Calculated properties

* ilmenite-type NaMnCl3(10-11), t_film = 5.4 Å: r2SCAN+rVV10 magnetic moment 1.00 μ_B/atom
* Co2NiAl5 (R-3m): PBEsol+DMFT maximum long-time d-shell magnetic moment in the paramagnetic phase 0.794 Bohr magnetons, max. instantaneous d moment 1.574 Bohr magnetons